Computed values

When gaseous SbMe (name: methylantimony) is calculated with ωB97M-V//ωB97X-D3(BJ), the Sb 5p contribution to the orbital from which the electron is removed in vertical ionisation is 96 % and the r_rms (ionized orbital, vertical ionization) is 1.7 Å.